SbAs (P2/m, no. 10); r2SCAN+rVV10; density 6.09 g/cm³; energy above competing phases 24 meV/atom; cohesive energy 2.91 eV/atom; states at Fermi level 0.12 per eV per atom [measured: SbAs (hexagonal, R-3m): density 6 g/cm³ (298 K)]
BeIn₂Si₅S₁₂ (P1, no. 1); r2SCAN meta-GGA; net magnetic moment 0.0 μB per atom
BaSbSe₂S(001) slab (P2₁/c, no. 14); r2SCAN+rVV10; surface energy 0.2 J/m²
Mg₇Ga₄(30-32) slab (P-6m2, no. 187); r2SCAN meta-GGA; surface energy 0.8 J/m²